Calculated properties

SnSe2, sheet / r2SCAN+D3(BJ)-ATM / mean 2D Young's modulus 65.71 N/m
TaWTe4 [No. 187], neutral V_W, 24-atom host supercell, chemical potentials taken from the elemental phases / PET-OMat-S (machine-learned potential) (remark: doubtful: it includes the strain energy of another functional's geometry) / defect formation energy 2.22 eV
NaFeAs [P4/nmm] / LAK (remark: doubtful) / density of states within about 0.4 eV of the Fermi energy 0.514 states/eV per atom
hcp Cu, Zn_Cu, doped with 4.17% zinc and biaxially strained by -1.2% in the (0001) plane / PBEsol / density of states within about 0.4 eV of the Fermi energy 0.340 states/eV per atom